- amorphous oxide with a metal composition of In:Ga:Zn = 3:1:1, In atom (bonded to 5 O; 3.24 Å from the defect) at an O vacancy (charge +2; the missing O was bonded to 1 In, 1 Ga and 1 Zn; nearest metals In at 2.1 Å, Ga at 2.1 Å, Zn at 2.4 Å, In at 3.2 Å and Ga at 3.3 Å): HSE06 on r2SCAN geometries (remark: such values missed their lab check, which had only other elements; a learned potential made the glass) ¹¹⁵In NMR quadrupolar coupling parameter C_Q -152 MHz
- amorphous oxide with a metal composition of In:Ga:Zn = 10:1:1, In atom (bonded to 5 O; 3.47 Å from the defect) at interstitial H (charge -1; as H on metal; nearest metals In at 1.7 Å, In at 2.0 Å, In at 3.1 Å, In at 3.5 Å and Ga at 3.7 Å): r²SCAN (remark: such values missed their lab check, which had only other elements; a learned potential made the glass; usually not the lowest form at this charge) ¹¹⁵In NMR quadrupolar coupling parameter C_Q 301 MHz, asymmetry ηQ of the quadrupole coupling tensor 0.44
- amorphous In2O3, In atom (bonded to 5 O; 3.70 Å from the defect) at interstitial H (charge +1; as a hydroxyl; nearest metals In at 2.5 Å, In at 2.6 Å, In at 2.6 Å, In at 3.0 Å and In at 3.4 Å): HSE06 on r2SCAN geometries (remark: such values missed their lab check, which had only other elements; a learned potential made the glass) ¹¹⁵In NMR quadrupolar coupling parameter C_Q 156 MHz
- non-crystalline In-Zn oxide of metal composition In:Zn = 5:1, In atom (bonded to 6 O; 3.55 Å from the defect) at interstitial H (charge -1; as H on metal; nearest metals In at 1.9 Å, In at 1.9 Å, In at 3.1 Å, In at 3.3 Å and Zn at 3.4 Å): r²SCAN (remark: such values missed their lab check, which had only other elements; a learned potential made the glass; usually not the lowest form at this charge) ¹¹⁵In NMR quadrupolar coupling parameter C_Q -265 MHz, asymmetry ηQ of the quadrupole coupling tensor 0.30
- amorphous In-Ga-Zn oxide (In:Ga:Zn = 3:2:1), In atom (bonded to 6 O; 2.87 Å from the defect) at interstitial H (charge -1; as a hydroxyl; nearest metals Ga at 2.3 Å, Ga at 2.6 Å, Zn at 2.6 Å, Ga at 2.7 Å and In at 2.9 Å): HSE06 on r2SCAN geometries (remark: such values missed their lab check, which had only other elements; a learned potential made the glass; it may ionize in a larger cell; metals trap two of the electrons, and in HSE06 such forms are almost never as stable as charge +1) ¹¹⁵In NMR quadrupolar coupling parameter C_Q 162 MHz
- non-crystalline In-Zn oxide of metal composition In:Zn = 2:1, In atom (bonded to 6 O at 2.08 to 2.42 Å), quenched sample no. 5, free of defects: r²SCAN (remark: such values missed their lab check, which had only other elements; a learned potential made the glass) ¹¹⁵In NMR quadrupolar coupling parameter C_Q -157 MHz, asymmetry ηQ of the quadrupole coupling tensor 0.57
- amorphous oxide with a metal composition of In:Ga:Zn = 2:3:1, In atom (bonded to 5 O; 2.50 Å from the defect) at interstitial H (charge -1; as a hydroxyl; nearest metals Zn at 2.4 Å, In at 2.5 Å, In at 2.5 Å, Ga at 2.7 Å and Ga at 2.7 Å): r²SCAN (remark: such values missed their lab check, which had only other elements; a learned potential made the glass; metals trap two of the electrons, and in HSE06 such forms are almost never as stable as charge +1) ¹¹⁵In NMR quadrupolar coupling parameter C_Q 131 MHz, asymmetry ηQ of the quadrupole coupling tensor 0.59
- amorphous oxide with a metal composition of In:Ga:Zn = 2:1:2, In atom (bonded to 5 O; 3.56 Å from the defect) at an O vacancy holding one H (charge -1; as H on metal; the missing O was bonded to 1 Ga and 3 Zn; nearest metals Zn at 1.7 Å, Ga at 2.1 Å, Zn at 2.5 Å, Zn at 2.8 Å and In at 2.8 Å): HSE06 on r2SCAN geometries (remark: such values missed their lab check, which had only other elements; a learned potential made the glass; it may ionize in a larger cell; metals trap two of the electrons, and in HSE06 such forms are almost never as stable as charge +1; the sign means little, as η is near 1) ¹¹⁵In NMR quadrupolar coupling parameter C_Q -98 MHz
- amorphous In-Ga-Zn oxide (In:Ga:Zn = 3:1:2), In atom (bonded to 6 O; 2.81 Å from the defect) at interstitial H (charge -1; as H on metal; nearest metals Zn at 1.7 Å, In at 1.9 Å, In at 2.2 Å, In at 2.8 Å and In at 3.2 Å): HSE06 on r2SCAN geometries (remark: such values missed their lab check, which had only other elements; a learned potential made the glass; usually not the lowest form at this charge) ¹¹⁵In NMR quadrupolar coupling parameter C_Q -150 MHz
- non-crystalline In-Ga oxide of metal composition In:Ga = 1:2, In atom (bonded to 5 O at 2.07 to 2.15 Å), quenched sample no. 5, free of defects: HSE06 on r2SCAN geometries (remark: such values missed their lab check, which had only other elements; a learned potential made the glass) ¹¹⁵In NMR quadrupolar coupling parameter C_Q 288 MHz
- non-crystalline In-Ga oxide of metal composition In:Ga = 2:1, In atom (bonded to 5 O at 2.06 to 2.24 Å) (the lower in coupling of 2 such), quenched sample no. 4, free of defects: HSE06 on r2SCAN geometries (remark: such values missed their lab check, which had only other elements; a learned potential made the glass) ¹¹⁵In NMR quadrupolar coupling parameter C_Q -206 MHz
- non-crystalline In-Zn oxide of metal composition In:Zn = 1:1, In atom (bonded to 6 O; 3.68 Å from the defect) at an O vacancy (charge +2; the missing O was bonded to 2 In and 2 Zn; nearest metals Zn at 2.1 Å, In at 2.3 Å, Zn at 2.5 Å, In at 3.0 Å and In at 3.6 Å): r²SCAN (remark: such values missed their lab check, which had only other elements; a learned potential made the glass; includes a lasting rearrangement of the glass) ¹¹⁵In NMR quadrupolar coupling parameter C_Q -56 MHz, asymmetry ηQ of the quadrupole coupling tensor 0.55
- non-crystalline In-Ga oxide of metal composition In:Ga = 3:1, In atom (with a share of the trapped electrons; neighbours O at 2.03, 2.17 and 2.18 Å; nearest metal In at 3.10 Å; 1.5 Å from the defect) at an O vacancy (charge 0; the missing O was bonded to 4 In; nearest metals In at 1.5 Å, In at 2.2 Å, In at 2.2 Å, In at 2.5 Å and In at 3.7 Å): LAK on r2SCAN geometries (remark: such values missed their lab check, which had only other elements; a learned potential made the glass) ¹¹⁵In NMR quadrupolar coupling parameter C_Q -234 MHz, asymmetry ηQ of the quadrupole coupling tensor 0.37
- non-crystalline In-Ga oxide of metal composition In:Ga = 1:1, In atom (bonded to 5 O; 3.69 Å from the defect) at an O vacancy (charge 0; the missing O was bonded to 2 In and 1 Ga; nearest metals Ga at 1.6 Å, In at 2.0 Å, In at 2.3 Å, In at 3.6 Å and In at 3.7 Å): LAK on r2SCAN geometries (remark: such values missed their lab check, which had only other elements; a learned potential made the glass) ¹¹⁵In NMR quadrupolar coupling parameter C_Q -161 MHz
- non-crystalline In-Zn oxide of metal composition In:Zn = 1:2, In atom (bonded to 6 O; 3.48 Å from the defect) at an O vacancy holding one H (charge +1; as H on metal; the missing O was bonded to 4 Zn; nearest metals Zn at 1.9 Å, Zn at 1.9 Å, Zn at 2.4 Å, Zn at 3.1 Å and Zn at 3.2 Å): LAK on r2SCAN geometries (remark: such values missed their lab check, which had only other elements; a learned potential made the glass; the sign means little, as η is near 1) ¹¹⁵In NMR quadrupolar coupling parameter C_Q -190 MHz
- amorphous oxide with a metal composition of In:Ga:Zn = 2:1:3, In atom (bonded to 5 O; 3.51 Å from the defect) at interstitial H (charge -1; as a hydroxyl; nearest metals Zn at 2.3 Å, Zn at 2.3 Å, Zn at 2.5 Å, Zn at 2.6 Å and Zn at 2.8 Å): r²SCAN (remark: such values missed their lab check, which had only other elements; a learned potential made the glass; metals trap two of the electrons, and in HSE06 such forms are almost never as stable as charge +1; includes a lasting rearrangement of the glass) ¹¹⁵In NMR quadrupolar coupling parameter C_Q 212 MHz, asymmetry ηQ of the quadrupole coupling tensor 0.29
- amorphous In-Ga-Zn oxide (In:Ga:Zn = 5:1:6), In atom (bonded to 5 O and 1 H; to 6 O without the defect; 1.93 Å from the defect) at an O vacancy holding one H (charge +1; as H on metal; the missing O was bonded to 2 In and 2 Zn; nearest metals Zn at 1.7 Å, In at 2.0 Å, In at 2.6 Å, Zn at 2.8 Å and Zn at 3.0 Å): HSE06 on r2SCAN geometries (remark: such values missed their lab check, which had only other elements; a learned potential made the glass) ¹¹⁵In NMR quadrupolar coupling parameter C_Q -191 MHz
- non-crystalline In-Ga oxide of metal composition In:Ga = 1:5, In atom (bonded to 6 O at 2.12 to 2.40 Å), quenched sample no. 7, free of defects: r²SCAN (remark: such values missed their lab check, which had only other elements; a learned potential made the glass) ¹¹⁵In NMR quadrupolar coupling parameter C_Q 127 MHz, asymmetry ηQ of the quadrupole coupling tensor 0.81
- amorphous In-Ga-Zn oxide (In:Ga:Zn = 1:4:1), In atom (bonded to 5 O; 3.58 Å from the defect) at interstitial H (charge -1; as H on metal; nearest metals Ga at 1.7 Å, Ga at 1.8 Å, Ga at 2.7 Å, Ga at 2.9 Å and Zn at 3.2 Å): HSE06 on r2SCAN geometries (remark: such values missed their lab check, which had only other elements; a learned potential made the glass; usually not the lowest form at this charge) ¹¹⁵In NMR quadrupolar coupling parameter C_Q 287 MHz
- amorphous oxide with a metal composition of In:Ga:Zn = 4:1:1, In atom (bonded to 5 O; 2.98 Å from the defect) at interstitial H (charge -1; as a hydroxyl; nearest metals In at 2.6 Å, In at 2.7 Å, In at 2.7 Å, In at 3.0 Å and In at 3.1 Å): r²SCAN (remark: such values missed their lab check, which had only other elements; a learned potential made the glass; it may ionize in a larger cell; metals trap two of the electrons, and in HSE06 such forms are almost never as stable as charge +1) ¹¹⁵In NMR quadrupolar coupling parameter C_Q -174 MHz, asymmetry ηQ of the quadrupole coupling tensor 0.66
- non-crystalline In-Zn oxide of metal composition In:Zn = 1:3, In atom (with a share of the trapped electrons; neighbours O at 2.19, 2.23, 2.28, 2.35 and 2.39 Å; nearest metal Zn at 2.67 Å; 1.93 Å from the defect) at an O vacancy holding one H (charge -1; as H on metal; the missing O was bonded to 2 In and 2 Zn; nearest metals Zn at 1.9 Å, In at 1.9 Å, Zn at 2.1 Å, In at 2.4 Å and Zn at 2.7 Å): LAK on r2SCAN geometries (remark: such values missed their lab check, which had only other elements; a learned potential made the glass; it may ionize in a larger cell; metals trap two of the electrons, and in HSE06 such forms are almost never as stable as charge +1) ¹¹⁵In NMR quadrupolar coupling parameter C_Q -285 MHz, asymmetry ηQ of the quadrupole coupling tensor 0.56
- amorphous oxide with a metal composition of In:Ga:Zn = 1:1:2, In atom (bonded to 5 O; 2.39 Å from the defect) at interstitial H (charge -1; as a hydroxyl; nearest metals Zn at 2.2 Å, In at 2.4 Å, Zn at 2.4 Å, Zn at 2.7 Å and Zn at 3.0 Å): LAK on r2SCAN geometries (remark: such values missed their lab check, which had only other elements; a learned potential made the glass; it may ionize in a larger cell; metals trap two of the electrons, and in HSE06 such forms are almost never as stable as charge +1) ¹¹⁵In NMR quadrupolar coupling parameter C_Q 82 MHz
- amorphous InGaZnO4 (cooled at 3 K/ps), In atom (bonded to 6 O at 2.07 to 2.35 Å), defect-free, quenched sample 6: HSE06 on r2SCAN geometries (remark: such values missed their lab check, which had only other elements; a learned potential made the glass) ¹¹⁵In NMR quadrupolar coupling parameter C_Q -253 MHz